Computed values

With DFT (r2SCAN), we obtain for a neutral Al vacancy (site 4 of 4) in InGaAl4Sb6 (P1) (24-atom cell) a mean outward shift of the defect site's first shell of neighbours of -0.146 Å and a largest shift of a host atom of 0.228 Å. Calculations on V_Cs[0] in CsBC4N4 (I4_1/a) (40-atom cell) with DFT (r2SCAN) yield a mean outward shift of the defect site's first shell of neighbours of 0.173 Å and a largest shift of a host atom of 0.282 Å. Calculations on Al_Zr[0] in ZrIrCuAl (F-43m) (32-atom cell) with DFT (r2SCAN) yield a mean outward shift of the defect site's first shell of neighbours of -0.168 Å and a largest shift of a host atom of 0.277 Å. Calculations on Si_Sn[0] (site 2 of 2) in SnSiGe2 (Pmc2_1) (32-atom cell) with DFT (r2SCAN) yield a mean outward shift of the defect site's first shell of neighbours of -0.166 Å and a largest shift of a host atom of 0.178 Å.